According to optB88-vdW//r²SCAN+rVV10, the reaction [C5H9O2]* + MoO2Cl2 → Cl* + [C5H9O2]MoO2Cl at a full inhibitor layer of pivalic acid (bound by tBuCOOH + OH* → C5H9O2* + H2O; 2.8 per nm²), less one molecule per cell, on amorphous SiO2 with 4.1 OH/nm² (surface cell area 1.45 nm²) (remark: not checked against measurements; one patch of a glass that a learned potential made; the slab has a lower form) has a transition-state energy (relative to the separated reactants) of 0.88 eV, an activation barrier (from the adsorbed state) of 1.62 eV, a reaction energy (from the separated reactants to the adsorbed products) of 0.50 eV and a reaction energy (from the separated reactants to the separated products) of 0.56 eV.